compound	case	theory	remark	core-level V 2p3/2 binding-energy shift (relative to V bonded to 4 O in gaseous VO(OiPr)3) [eV]	initial-state part of the V 2p3/2 shift (relative to V bonded to 4 O in gaseous VO(OiPr)3) [eV]	final-state (screening) part of the V 2p3/2 shift (relative to V bonded to 4 O in gaseous VO(OiPr)3) [eV]
α-cristobalite SiO2 (101) with silanol number αOH = 4.9 nm⁻² (single silanols)	V atom (in C6H14O3V; bonded to 3 O, and to O of the surface) of the adsorbed product of the step O-H* + VO(OiPr)3 → O-VO(OiPr)2* + iPrOH, coverage 0.61 per nm²	r²SCAN ΔSCF on r²SCAN+rVV10 geometries	not checked against measurements; the product may have lower forms; less sure for a transition metal in a compound	0.68	1.28	-0.60